Calculated properties

r2SCAN on r2SCAN+rVV10 geometries gives a surface Rh atom (bonded to 9 Rh, and to Mg of the adsorbate; level with the adsorbate-free surface's top heavy atom; one of 2 alike) beside intact adsorbed MgCp2 on Rh(111) (clean surface) (θ = 1.01 nm⁻²) (remark: partly dissociated, with a bond stretched by over 18%; at best metastable, as a reacted form is lower) a Rh Bader charge (ground state) of -0.29 e, a Bader atomic charge q(Rh) in the core-hole final state, hole charge counted of -0.36 e and a CLS_max − CLS_min for Rh 3d5/2 over like atoms (initial state) of 0.07 eV.
DFT (r2SCAN) predicts that an excess Rh atom in non-crystalline ZrB$_2$ (starting positions at the largest voids, after relaxation, mean over sites) (remark: a learned potential made the glass) has an electrons lost by Rh at the lowest-barrier hop's transition state (Bader analysis) of -0.83 e, a V$_{Bader}$(Rh) at the lowest-barrier saddle point of 17.9 Å^3, a magnetic moment of Rh at the saddle point of the lowest-barrier hop of 0.0 μ_B and a nearest-neighbor distance of Rh at the saddle point of the lowest-barrier hop of 2.06 Å.
DFT (r2SCAN) predicts that amorphous Ta$_{40}$W$_{35}$Si$_{25}$ with one W atom replaced by Rh (site average) (remark: a learned potential made the glass) has a Q$_B$(Rh) of -1.19 e, an atoms-in-molecules (AIM) volume of Rh of 18.0 Å^3, a Rh magnetic moment of 0.0 μ_B and a nearest-neighbor distance of Rh of 2.38 Å.
DFT (r2SCAN) gives amorphous Cu$_{50}$Ta$_{50}$ with one Cu atom replaced by Rh (site average) (remark: a learned potential made the glass) a Q$_B$(Rh) of -1.14 e, an atoms-in-molecules (AIM) volume of Rh of 17.0 Å^3, a Rh magnetic moment of 0.0 μ_B and a nearest-neighbor distance of Rh of 2.52 Å.
DFT (r2SCAN) gives an excess Rh atom in non-crystalline Ru$_{37}$Ta$_{37}$N$_{26}$ (starting positions at the largest voids, after relaxation, mean over sites) (remark: a learned potential made the glass) an electrons lost by Rh at the lowest-barrier hop's transition state (Bader analysis) of -0.52 e, a V$_{Bader}$(Rh) at the lowest-barrier saddle point of 17.7 Å^3, a magnetic moment of Rh at the saddle point of the lowest-barrier hop of 0.0 μ_B and a nearest-neighbor distance of Rh at the saddle point of the lowest-barrier hop of 2.12 Å.
DFT (r2SCAN) gives amorphous Ru$_{50}$Ti$_{50}$ with one Ru atom replaced by Rh (site average) (remark: a learned potential made the glass) a Q$_B$(Rh) of -1.23 e, an atoms-in-molecules (AIM) volume of Rh of 19.6 Å^3, a Rh magnetic moment of 0.0 μ_B and a nearest-neighbor distance of Rh of 2.48 Å.
r2SCAN+rVV10 gives single Rh atom on free-standing monolayer 1H-MoS$_2$ with a V_MoS3 vacancy complex (one Mo and three neighbouring S, cut from the upper face) (adatom binding site reached from the lower side) a Q$_B$(Rh) of 0.01 e, a Hirshfeld magnetic moment of Rh of 0.33 μ_B, a total magnetization of 3 μ_B, a nearest-neighbor Rh–S distance of 2.27 Å and a nearest-neighbor Rh–Mo distance of 2.89 Å.
DFT (r2SCAN) gives interstitial Rh in a-SiCN:H with 39 at.% H (in charge state 0, mean value across supercells) (remark: the glass is a bond-switching model) a Bader net charge q$_B$ of Rh at the initial site of the migration path of -0.35 e, a net spin moment at the initial site of the migration path of 1 μ_B, a nearest-neighbor distance of Rh in the initial state of migration of 1.76 Å and an E$_{strain}$(IS) of the amorphous host, migration of 3.40 eV.
DFT (r2SCAN) predicts that Rh_Ag at the (111) CTB in cubic Ag [Fm$\bar{3}$m, cubic] has a Q$_{Bader}$(Rh), site nearest the fault plane of -0.24 e, a d$_{min}$(Rh–X) at the site nearest the fault plane, X = any neighboring atom of 2.87 Å, a rhodium Bader net charge away from the fault (bulk-like site) of -0.24 e, a shortest interatomic distance to Rh at a site far from the fault of 2.866 Å and a ΔV$_{rel}$ at a site remote from the fault plane of -4.7 Å^3.
DFT (r2SCAN) gives amorphous Zr$_{41}$Si$_{11}$N$_{48}$ with one Zr atom replaced by Rh (site average) (remark: a learned potential made the glass) a Q$_B$(Rh) of -0.26 e, an atoms-in-molecules (AIM) volume of Rh of 20.2 Å^3, a Rh magnetic moment of 0.0 μ_B and a nearest-neighbor distance of Rh of 2.13 Å.
DFT (r2SCAN) gives an excess Rh atom in non-crystalline Si$_3$N$_4$ (defect charge -1, energetically preferred site of each cell, arithmetic mean over cells) (remark: a learned potential made the glass; the guest binds to a flaw of the glass in some cells) a Q$_B$(Rh) of -0.65 e and a total magnetization of 0 μ_B.
DFT (r2SCAN) predicts that Rh on Au's site at the coherent twin boundary on (111) in Au [Fm-3m] has a Q$_{Bader}$(Rh), site nearest the fault plane of 0.14 e, a d$_{min}$(Rh–X) at the site nearest the fault plane, X = any neighboring atom of 2.879 Å, a rhodium Bader net charge away from the fault (bulk-like site) of 0.14 e, a shortest interatomic distance to Rh at a site far from the fault of 2.874 Å and a ΔV$_{rel}$ at a site remote from the fault plane of -4.2 Å^3.
DFT (r2SCAN) gives amorphous Ni$_{50}$Zr$_{50}$ with one Zr atom replaced by Rh (site average) (remark: a learned potential made the glass) a Q$_B$(Rh) of -1.09 e, an atoms-in-molecules (AIM) volume of Rh of 20.4 Å^3, a Rh magnetic moment of 0.0 μ_B and a nearest-neighbor distance of Rh of 2.56 Å.
DFT (r2SCAN) gives amorphous Ru$_{46}$W$_{28}$N$_{26}$ with one Ru atom replaced by Rh (site average) (remark: a learned potential made the glass) a Q$_B$(Rh) of -0.16 e, an atoms-in-molecules (AIM) volume of Rh of 14.4 Å^3, a Rh magnetic moment of 0.0 μ_B and a nearest-neighbor distance of Rh of 2.05 Å.
DFT (r2SCAN) gives an excess Rh atom in non-crystalline HfSiO$_4$ (defect charge +2, energetically preferred site of each cell, arithmetic mean over cells) (remark: a learned potential made the glass) a Q$_B$(Rh) of 1.07 e and a total magnetization of 1 μ_B.
r2SCAN+rVV10 predicts that isolated Rh atom on a suspended pristine 1T-HfSe$_2$ monolayer (where the adatom comes to rest) has a Q$_B$(Rh) of -0.22 e, a Hirshfeld magnetic moment of Rh of 0.52 μ_B, a total magnetization of 1 μ_B, a nearest-neighbor Rh–Se distance of 2.41 Å and a nearest-neighbor Rh–Hf distance of 2.81 Å.